Computed values

| Formula | Space group | Functional | Result |
|---|---|---|---|
| Sn3Sb2SeI4 | R3m | r2SCAN+rVV10 | shear modulus of elasticity 11 GPa; Young's modulus E 28 GPa |
| Ag₂HgSnS₄ (010) surface | Pmn2₁, no. 31 | r2SCAN+rVV10 | ionization potential (IP) 5.6 eV |